Computed values

| compound | symmetry | system | theory | remark | result | experiment |
|---|---|---|---|---|---|---|
| lithium scandium tetrafluoride | R$\bar{3}$m | - | HSEsol | - | calculated direct gap E$_g$,dir 8.323 eV | - |
| 2H-tungsten ditelluride | P6$_3$/mmc | - | HSE06@PBE | - | calculated energy gap 1.16 eV | WTe2 (1T'): band gap = 0.06 eV (monolayer, film, epitaxial, approximate, spin-orbit gap, STS and ARPES) |
| Mg$_7$O$_8$Zn | P2/m | ε$_{biax}$ = -3% in the (010) plane | rigid-ion Morse (force field) | - | elastic strain energy 19.44 meV atom⁻¹; avg. in-plane stress (+ = tension) -11.39 GPa | - |
| rock salt yttrium monoselenide | - | (001) biaxial strain, ε$_∥$ = -3%, ε$_⊥$ = 0 | MACE-MPA-0 (machine-learned potential) | - | wavenumber of the lowest-lying optical phonon at the Brillouin zone centre (negative if imaginary) 171.2 cm-1 | - |
| As$_2$Nb$_3$P$_2$Ta | Cm | uniaxial strain ε = -1.6% along [010] | PBE | - | mean atomic volume 16.7 A^3/atom | - |
| Cs2SrSiO4 | P-3m1 | - | PBEsol | - | D$_{calc}$ 5.397 g/cm^3; average nearest-neighbor distance 2.380 Å; cell parameter a 3.349 Å; cell length c 14.11 Å; average nearest-neighbor distance at the 6-coordinate Sr site 2.457 Å | - |
| Al$_4$Co$_2$Sm$_5$ | Pbam | - | PBE | 4f levels left out | calculated band gap on the k-point mesh, which may exceed the true gap (0 if below 0.1 eV) 0.00 eV | - |
| ReSeTe | P$\bar{6}$m2 | - | LDA | doubtful: it includes the strain energy of another functional's geometry | formation energy 0.06 eV atom⁻¹ | - |